Simulation summary

Within vdW-DF2, a thin (010)-oriented layer of Pt$_{5}$Ni (≈12-Å-thick layer) is found to have a work function of 6.0 eV.
Within r2SCAN+rVV10, a Ga dopant on an Al site in Heusler NbCo$_{2}$Al (Fm$\bar{3}$m) (sublattice concentration 1/8) is found to have a substitution energy of 0.4 eV.
A Ti dopant on an Al site in cubic V$_{3}$Al (Pm$\bar{3}$n) (sublattice concentration 1/8) was studied in PBEsol, where its density of states within about 0.4 eV of the Fermi level equals 1.394 states/eV per atom and its largest spin moment on one atom equals 0.000 μB.
The (001) surface of PdTeI (P42/mmc) (8.4 Å film) was studied in PBEsol, where its surface energy equals 0.2 J/m2.
A Zn dopant on an Al site in tetragonal YGaAl$_{2}$ (P4/mmm) (sublattice concentration 1/16) was studied in HISS+SOC, where its density of states within about 0.4 eV of the Fermi level equals 0.278 states/eV per atom.
Within HSE06, a neutral missing Ga atom in tetragonal Ga$_{2}$BAs$_{3}$ (I$\bar{4}$m2) (54-atom host supercell, chemical potentials taken from the elemental phases) (remark: doubtful: it includes the strain energy of another functional's geometry) is found to have a defect formation energy of 2.9 eV.
Within HSE06, triclinic Ag$_{2}$CdZn$_{3}$Ga$_{2}$S$_{8}$ (P1) is found to have a calculated widest gap near the Fermi level of 2.627 eV and a calculated gap between filled and empty levels of 2.627 eV.
tetragonal Nb$_{3}$MoNi$_{2}$Cu$_{2}$ (P4mm) was studied in PBEsol, where its volume equals 14 Å³/atom.